{"compound": "V", "space_group": "Im-3m, no. 229", "system": "F at a vacancy trap site, equilibrium vacancies, 1 bar F2, compound formation excluded", "method": "r²SCAN+rVV10 on rescaled r²SCAN geometries", "remark": "not checked against measurements; run without spin, though r2SCAN would give the crystal moments; beyond the dilute limit, so only a formal value", "base-10 logarithm of the solid solubility of fluorine at 100 °C in atoms per matrix atom": 12.5, "base-10 logarithm of the solid solubility of fluorine at 400 °C in atoms per matrix atom": 5.3, "base-10 logarithm of the solid solubility of fluorine at 800 °C in atoms per matrix atom": 2.1}